Simulation summary

tetragonal Ta2Co2GaSb [P-4m2] by r2SCAN+rVV10 → bulk modulus B0 193 GPa
tetragonal Pt2ThO4 [I41/a] by r²SCAN → electronic contribution to the dielectric constant from r2SCAN 8.12
Rb2Ba2Te3 [I213] by r2SCAN+rVV10 → shear modulus of elasticity 15 GPa, Young's modulus 38 GPa
orthorhombic Ti4CuAu3 [Pmmn] by r²SCAN → net magnetic moment μ 0.0 μ_B/atom
orthorhombic Pd2PtB [Pnma] by r²SCAN → computed VBM–CBM gap 0.0 eV
wurtzite-derived BeSiN2, Be self-interstitial (Be_i) by the study of a defect (r2SCAN, against HSE06's band edges) → defect formation energy for a midgap Fermi level, minimized over the allowed atomic chemical potentials 4.01 eV, energy to form the interstitial from its elemental reservoir at a mid-gap Fermi level 3.77 eV
tetragonal B4AsP3 [I-42m] by r²SCAN → computed VBM–CBM gap 1.4 eV
orthorhombic Zn2MnTe3 [Cmc21] by r²SCAN → ΔEf -0.6 eV atom⁻¹
rhombohedral Mg10Sb2Te7 [R-3m] by r2SCAN+rVV10 → V/N 26 Å³/atom
cubic Ho3Ni6Ge2 [Im-3m], compare: mixture by RPBE against the same mixture → E_RPBE(compound) − E_RPBE(competing-phase mixture) 18 meV atom⁻¹
cubic YPd2 [Fd-3m] by r²SCAN → mass density 8.95 g/cm3, E_hull (compound itself excluded from the hull) 107 meV atom⁻¹, energy of cohesion 4.91 eV atom⁻¹, total DOS at the Fermi energy 0.42 per eV per atom
Hf12N13 [R-3], (31-42) surface by r²SCAN → surface energy per unit area 1.7 J/m2
tetragonal Sr3PbSe4 [I4/mmm] by r2SCAN+rVV10 → mass density 5.43 g/cm3, E_hull (compound itself excluded from the hull) 2 meV atom⁻¹, energy of cohesion 4.43 eV atom⁻¹
LiAgInAlO4 [P21/m], Cd on In's site by the study of a defect (r2SCAN, against HSE06's band edges) → defect formation energy for a midgap Fermi level, minimized over the allowed atomic chemical potentials 0.50 eV
SmBS3 [Pna21], (100) surface by r²SCAN → surface energy per unit area 0.4 J/m2
corundum-type Mg4Nb2O9 by r²SCAN → bulk modulus B0 160 GPa
K2BaGa4Si8Te24 [P222] by r2SCAN+rVV10 → elongation of the crystal's equilibrium form 2.67, equilibrium morphology flatness 1.53, Wulff area ratio A_{hkl}/A_total for the dominant form 45 %, mean specific surface energy of the Wulff polyhedron 0.22 J/m2, formation energy of a 5 nm nanoparticle -0.286 eV atom⁻¹, particle sphericity from the Wulff construction 0.76
Th3Mg4Sn2As8 [R-3m] by r2SCAN+rVV10 → net magnetic moment μ 0.0 μ_B/atom
tetragonal Ba2Sc8Ir5Pd3 [I4/mmm] by PBEsol → V/N 20 Å³/atom
triclinic RbInMo8O16 [P-1] by HSE06 → computed VBM–CBM gap 1.0 eV
orthorhombic Ca2CuO3 [Immm] by r²SCAN → mass density 4.28 g/cm3, energy of cohesion 5.18 eV atom⁻¹; vs experiment: density 4.28 g/cm³ (single crystal, directly measured density)
tetragonal Cu2NiSi [I-4m2] by r²SCAN → bulk modulus B0 191 GPa
monoclinic PbBi2O4 [C2] by vdW-DF-cx → net magnetic moment μ 0.0 μ_B/atom
cubic K2AgSbTe3 [P213] by r2SCAN+rVV10 → shear modulus of elasticity 8 GPa, Young's modulus 21 GPa